We ran LAK on Ag substituting for Ge (site 2 of 2) in ScGe2BiSe5 (space group P3m1) (1 in 8) and found that its density of states within about 0.4 eV of the Fermi level is 0.118 states/eV per atom. We ran r²SCAN on a neutral Se interstitial (Se_i) in La3Se2S (space group #164) (supercell size: 24 atoms) and found that its largest shift of a host atom is 2.475 Å.